Calculated properties

Formula & Space group & Functional & Average atomic basin volume of silver from Bader analysis [Å3] & Average atomic basin volume of zinc from Bader analysis [Å3] & Average atomic basin volume of indium from Bader analysis [Å3] \\
\hline
Ag1 In3 Zn1 & P2_1/m & DFT (r2SCAN) & 21.2 & 16.4 & 25.3 \\